* Pa2BiCs3O9 (space group P-3m1): HSE06 calculated band gap 2.57 eV
* WFeB2 (space group Amm2): r²SCAN plasma frequency 4.80 eV, rms Fermi velocity 4.47 ×10⁵ m/s, resistivity times mean free path 10.2 ×10⁻¹⁶ Ω m², lowest plasma frequency 4.37 eV, highest plasma frequency 5.18 eV, resistivity times mean free path along best axis 8.24 ×10⁻¹⁶ Ω m²
* Fe2CuGe2 (space group Pmma): r²SCAN shear modulus 71.8 GPa, Young's modulus 179 GPa, Poisson ratio 0.25, density 7.88 g/cm³, hydrostatic bulk modulus 119 GPa, universal anisotropy index 0.41
* Y3Sr2Te6 (space group C2/m): r²SCAN+rVV10 mean Bader charge (Sr) 1.45 e, mean Bader charge (Y) 1.81 e, mean Bader charge (Te) -1.39 e
* In9Zn4La11 (space group Cmmm): r²SCAN states at the Fermi level 0.58 per eV per atom
* K2CoBr6 (space group R-3m): r²SCAN+U+rVV10 mean Bader basin volume (K) 21.5 Å³, mean Bader basin volume (Co) 10.0 Å³, mean Bader basin volume (Br) 33.6 Å³
* Sn2Au3Mg8 (space group Cmmm): r²SCAN states at the Fermi level per eV per atom of its element (Au 5d) 0.023, states at the Fermi level per eV per atom of its element (Sn 5s) 0.020, states at the Fermi level per eV per atom of its element (Sn 5p) 0.34
* PaPdI6 (space group C2/m): r²SCAN+rVV10 shifted to the HSE06 gap refractive index at 589 nm (along c) 0.33, refractive index at 589 nm (along b) 2.60, refractive index at 589 nm (perpendicular to the bc plane) 2.87
* KHf2P3O12 (space group R-3c): r²SCAN mean Bader charge (K) 0.90 e, mean Bader charge (Hf) 2.86 e, mean Bader charge (P) 3.92 e, mean Bader charge (O) -1.53 e
* Sc2YLa (space group Cmmm): r²SCAN states at the Fermi level 1.28 per eV per atom
* C8H12B2N4O5 (space group P21212): r²SCAN+rVV10 mean Bader basin volume (C) 9.4 Å³, mean Bader basin volume (H) 3.6 Å³, mean Bader basin volume (B) 1.9 Å³, mean Bader basin volume (O) 18.3 Å³, mean Bader basin volume (N) 15.0 Å³
* Y8Ge3SbTe4 (space group R-3m): r²SCAN+rVV10 interband ε2 (0.5 eV) 0.74, interband ε2 (0.75 eV) 0.28, interband ε2 (1 eV) 1.9, interband ε2 (1.25 eV) 8.1, interband ε2 (1.5 eV) 12, interband ε2 (2 eV) 12